Simulation summary

silicon (100) surface, 2×1 dimer reconstruction, with one hydrogen atom on each dimer atom, reaction Si-H* + Hf(OiPr)4 → Si-Hf(OiPr)3* + iPrOH (Hf(OiPr)4 = tetraisopropoxohafnium), surface cell area 2.36 nm²
functional: ωB97M-V//r2SCAN+rVV10
remark: not checked against measurements
energy change of reaction from isolated reactants to adsorbed products: -0.13 eV
ΔE_r for non-interacting reactants going to non-interacting products: 0.49 eV
byproduct desorption energy, E_des: 0.62 eV

OH-terminated a-MoO3 (4.1 OH/nm²) as a model for molybdenum native oxide, reaction O-H* + Hf(NMe2)4 → O-Hf(NMe2)3* + HNMe2 (Hf(NMe2)4 = tetrakis(dimethylamido)hafnium) at a full inhibitor layer of 3-hexyne (bound by hexyne + H* → C6H11*; 2.7 per nm²), less one molecule per cell,, surface cell area 1.46 nm²
functional: HSE06-D3(BJ)//r2SCAN+rVV10
remark: not checked against measurements; a surface atom is drawn up, over an unknown barrier; one patch of a glass that a learned potential made
energy change of reaction from isolated reactants to adsorbed products: -2.03 eV
ΔE_r for non-interacting reactants going to non-interacting products: -1.36 eV

TiN(111) with θ(O) = 1 at the next N sites and θ(H) = 1/3 on top of the O, reaction O-H* + Mo(NtBu)2(NMe2)2 → O-Mo(NtBu)2(NMe2)* + HNMe2 (with further changes of bonds; Mo(NtBu)2(NMe2)2 = bis(tert-butylimido)bis(dimethylamido)molybdenum), surface cell area 1.62 nm²
functional: optB88-vdW//r2SCAN+rVV10
remark: not checked against measurements; other bonds change too
ΔE_r for non-interacting reactants going to non-interacting products: -1.99 eV

amorphous HfO2 with 6.7 OH/nm², reaction HfCl4 → HfCl3* + Cl* at a full inhibitor layer of butyl(dimethylamino)dimethylsilane (bound by SiMe2(nBu)(NMe2) + H* → SiC6H15* + C2H7N; 2.5 per nm²), less one molecule per cell,, surface cell area 1.19 nm²
functional: ωB97M-V//r2SCAN+rVV10
remark: not checked against measurements; one patch of a glass that a learned potential made
energy change of reaction from isolated reactants to adsorbed products: -1.47 eV